{"formula": "CeGaO3", "sg": "#62", "case": "(100) surface, 5.5 Å slab", "xc": "GGA-PBEsol", "avg. NN distance rNN [Å]": 2.004, "film thickness (nucleus to nucleus) [Å]": 4.576, "minimum interatomic distance [Å]": 1.890}
{"formula": "chalcopyrite CuBSe2", "case": "Cu-site Ga, 1 out of 8", "xc": "MACE-MPA-0+D3(BJ) (machine-learned potential)", "ΔE_sub [eV]": 0.67}
{"formula": "Co4PtNi", "sg": "#25", "case": "(110) surface, 8.2 Å slab", "xc": "HSE", "density of states within about 0.2 eV of the Fermi energy [states/eV per atom]": 0.243, "spin polarisation in the vicinity of the Fermi level [%]": -15.64, "highest spin moment of any atom [μ_B]": 2.265}
{"formula": "TiFe2Rh", "case": "(110) film, about 8 Å thick, with Os for the outermost Fe", "xc": "r²SCAN", "work function [eV]": 4.49}